Compound & Space group & Functional & Electron band mass [m₀] \\
\hline
trigonal PbHgSe$_2$ & P3m1, #156 & LAK & 0.17 \\
2H-WTe$_2$ & P6$_3$/mmc, #194 & rVV10 & 0.46 \\